DFT results

Compound & Symmetry & System & Method & Remark & out-of-plane strain normal to (001) [%] \\
\hline
tetragonal Pd$_{2}$PtFe$_{9}$ & P4/mmm & (001) plane strained biaxially by +0.5% & DFT (PBEsol) & - & -0.897 \\
tetragonal Co$_{10}$B$_{4}$CTe & I422 & (001) plane strained biaxially by -2% & DFT (PBE) & - & 1.961 \\
tetragonal SbTe$_{4}$ & P4/mcc & (001) plane strained biaxially by -2.25% & DFT (PBE) & - & 1.586 \\
tetragonal PtRuMn$_{6}$N$_{2}$ & P4/mmm & (001) plane strained biaxially by -1.5% & DFT (PBEsol) & doubtful & -0.077 \\
MgPbBi2 & P4/mmm & -1.2% biaxial strain in the (001) plane & DFT (PBEsol) & - & 1.196 \\
tetragonal InH$_{2}$F & P4/mmm & (001) plane strained biaxially by -0.5% & DFT (PBEsol) & - & 0.039 \\
Y2GeMoS8 & I-4m2 & -2% biaxial strain in the (001) plane & DFT (PBEsol) & - & 1.256 \\
tetragonal ordered Hf$_{0.5}$Zr$_{0.5}$O$_{2}$ & P-4m2 & (001) plane strained biaxially by +1.5% & DFT (PBEsol) & - & -0.580 \\
tetragonal IrRuGeSi & P4mm & (001) plane strained biaxially by +1% & DFT (PBEsol) & - & -1.137 \\
rutile ZnF2 & P42/mnm & +2.4% biaxial strain in the (001) plane & DFT (PBE) & - & -1.970 \\
tetragonal ordered Hf$_{0.25}$Zr$_{0.75}$O$_{2}$ & P-4m2 & (001) plane strained biaxially by +0.75% & DFT (PBEsol) & - & -0.303 \\
chalcopyrite GaCuSe$_{2}$ & - & (001) plane strained biaxially by -1.6% & DFT (PBEsol) & - & 1.922 \\